Computed values

According to HSE06 at r²SCAN's lattice, N_O–Ca_Hf in m-HfO₂ (q = +1, 3-coordinate O site, point group C1) has a length of the defect's N-O bond of 1.250 angstrom.